Task: estimate the PBE result for CN₃Nb₃V (space group Pmm2, No. 25) (+2% uniaxial strain along [010]).
Answer: maximum first-shell Nb–neighbour separation r_max 2.259 Å and mean strain normal to the load axis -0.386 %

Q: What does r²SCAN give for YbSi (space group Cmcm)?
A: The a-axis lattice constant is 4.492 Å, the lattice constant b is 10.54 Å, the c is 3.869 Å, the crystallographic density Dx is 7.294 g cm⁻³, the mean nearest-neighbor separation is 2.738 Å and the d_min(Si–first shell) is 2.425 Å.
Experimentally, it has a = 4.19, c = 3.77 Å (on the paper's own axes) and a density of 8.169 g/cm³ (X-ray).

Task: estimate the LDA result for Ge2BiGaSe5 (space group P3m1).
Answer: cell volume per atom 22.4 Å3/atom

Task: estimate the PBEsol result for a sheet of Sn2Pt2S4Te3Se (+4.5% uniaxial strain along a shortest lattice vector, other dimensions held) (remark: doubtful).
Answer: workfunction 4.84 eV